[r²SCAN+rVV10] KNaB₂S₄ in P-1: bulk modulus = 27 GPa
[r²SCAN+rVV10] orthorhombic potassium calcium trichloride: density = 2.21 g/cm³, energy above competing phases = -6 meV/atom, cohesive energy = 4.04 eV/atom [experiment: density = 2.16 g/cm³ (chlorocalcite (orthorhombic))]
[r²SCAN+rVV10] europium(II) thiosilicate (Eu₂SiS₄) in P2₁/m: largest atomic moment = 6.87 μB, magnetisation = 1.01 T, lead of parallel spins over the best other order = 2 meV per magnetic atom
[HSE06] TlCu2TaS4 in Ama2: computed least direct gap = 2.78 eV
[r²SCAN] CrMn₃Sb₄ in P2/m: largest atomic moment = 3.98 μB, magnetisation = 0.98 T, size of the spin polarisation at Fermi level = 28 %, lead of parallel spins over the best other order = 45 meV per magnetic atom
[r²SCAN] MgCd₂Tl in I4/mmm: formation energy = 0.01 eV per atom
[r²SCAN] SrUTi₂O₆ in Pmn2₁: largest atomic moment = 2.29 μB, magnetisation = 0.20 T, size of the spin polarisation at Fermi level = 65 %
[r²SCAN+D4] PtC2O2Cl2 in Cmcm: formation energy = -0.73 eV per atom
[r²SCAN] V₂FePd₃ in Cmmm: formation energy = -0.23 eV per atom
[HSE06] LuBiO₃ in R-3: computed band gap = 4.09 eV
[G0W0 from r²SCAN (with r²SCAN's spin-orbit coupling added)] 2H-tin(IV) sulfide in P-3m1: computed excess of the least direct gap over the band gap by G0W0 with spin-orbit coupling = 0.40 eV
[G0W0 from HSE06] K2Ge2O3 in I213, start: HSE06: least direct gap by G0W0 from HSE06 = 3.71 eV, excess of the least direct gap over the band gap by G0W0 from HSE06 = 0.05 eV